| Compound | Space group | Method | Result | observed |
|---|---|---|---|---|
| ZrTi2O2 | Cmmm | r2SCAN, from the elastic constants | vL (polycrystal) 7.76 km/s; polycrystalline transverse sound velocity 4.51 km/s; elastic Debye temperature 645 K | - |
| manganese cobalt phosphide MnCo₂P | I-4, tetragonal | DFT (r2SCAN) | V/N 11.3 Å^3/atom | - |
| Se₂S | C2, monoclinic | G₀W₀@r2SCAN (with r2SCAN's spin-orbit coupling added) | computed G0W0+SOC direct band gap 2.37 eV; computed Eg,dir − Eg (G0W0+SOC) 0.13 eV | - |
| Hg3BeTe2Cl4 | P3m1 | r2SCAN+rVV10 | computed VBM–CBM gap 3.29 eV | - |
| ReNBr₃ | P-1, triclinic | r2SCAN+rVV10 | bulk elastic modulus 18 GPa | - |
| Sb₂O₃ | P4₁2₁2, tetragonal | DFT (r2SCAN) | computed VBM–CBM gap 3.49 eV | Sb2O3 (phase not stated): band gap = 4.2 eV |
| GeIrO4 | I41md | DFT (r2SCAN) | formation energy per atom -1.35 eV/atom | - |
| calcium nitride Ca₂N | R-3m, rhombohedral | r2SCAN+rVV10 | net magnetization 0.00 μB per atom | - |
| cobalt beryllium boride CoBeB | Fmmm, orthorhombic | DFT (r2SCAN) | largest local moment 0.38 Bohr magnetons; saturation magnetization 0.00 T; Fermi-level spin polarization magnitude 0.0 %; energy of the lowest non-ferromagnetic order relative to the ferromagnetic state -1.7 meV per magnetic atom | - |
| intermetallic LiAg₃ZnAl | I4/mmm, tetragonal | DFT (r2SCAN) | shear modulus of elasticity 32 GPa; modulus of elasticity 85 GPa | - |
| intermetallic Li₂Ca | I4/mmm, tetragonal | DFT (r2SCAN) | calculated density 1.05 g/cc; energy relative to competing phases 31 meV/atom; E_coh 1.74 eV/atom; DOS at the Fermi level 0.69 per eV per atom | - |
| Ca₂AlAsO₆ | P2₁/c, monoclinic | hybrid DFT (HSE06) | formation energy per atom -2.54 eV/atom | - |